harmonic transition-state theory on optB88-vdW//rev-vdW-DF2 run on reaction N2H4* → 2 NH2* on Ru(0001) precovered with 1.3 dmpd per nm², 1.59 nm² cell, dmpd: 2,4-dimethylpentadienyl (remark: the same calculation in rev-vdW-DF2 missed its lab check on clean surfaces' barriers; any barrier to entering the layer is left out) finished: base-10 logarithm of the reaction probability per incident gas molecule at 300 °C, if not blocked by the layer = 0.0
harmonic transition-state theory on r²SCAN+rVV10//rev-vdW-DF2 run on bond-breaking step CH3CH(CH3)OH* → CH3CH(CH3)O* + hydrogen adatom on rhodium (111) with a preadsorbed PF3 density of 3.0 nm⁻², cell cross-section 1.01 nm^2 (remark: the same calculation in rev-vdW-DF2 missed its lab check on clean surfaces' barriers; any barrier to entering the layer is left out; the slab's lower magnetic state isn't used; may be too fast, as any rise to the separated fragments isn't counted) finished: base-10 logarithm of the reaction probability per incident gas molecule at 300 °C, if not blocked by the layer = -0.4
harmonic transition-state theory on RPBE//rev-vdW-DF2 run on Al(CH3)3* dissociation into Al(CH3)2* and CH3* on O-precovered Mo(110) (6.2 O/nm²), cell cross-section 1.12 nm^2 (remark: may be too fast, as any rise to the separated fragments isn't counted) finished: base-10 logarithm of the reaction probability per incident gas molecule at 300 °C, if not blocked by the layer = -7.9
harmonic transition-state theory on RPBE//rev-vdW-DF2 run on reaction Ir(C2H4)2(acac)* → Ir(C2H4)(acac)* + C2H4* on Ir(111) precovered with 7.4 O per nm², 1.61 nm² cell, acac: acetylacetonate (remark: any barrier to entering the layer is left out; may be too fast, as any rise to the separated fragments isn't counted) finished: base-10 logarithm of the reaction probability per incident gas molecule at 300 °C, if not blocked by the layer = -27.4
harmonic transition-state theory on optB88-vdW//rev-vdW-DF2 run on Cl loss from adsorbed Al(CH3)2Cl to give Al(CH3)2* and Cl* on the Al/Ni termination of NiAl(110) in the presence of preadsorbed Ni (22.4 atoms nm⁻²), cell cross-section 0.94 nm^2 (remark: the same calculation in rev-vdW-DF2 missed its lab check on clean surfaces' barriers; the surface itself rearranges; the layer rearranges into a higher form than its reference, and a lower one may exist) finished: log10 of the reaction probability per gas-surface collision at 300 °C = 0.0
harmonic transition-state theory on RPBE//rev-vdW-DF2 run on elementary step Ta(CH3)3Cl2* → Ta(CH3)2Cl2* + CH3* over the Si termination of TaSi2(10-12) in the presence of preadsorbed hydrogen (13.8 atoms/nm²), cell cross-section 1.53 nm^2 (remark: the surface itself rearranges; may be too fast, as any rise to the separated fragments isn't counted) finished: base-10 logarithm of the reaction probability per incident gas molecule at 300 °C, if not blocked by the layer = -21.9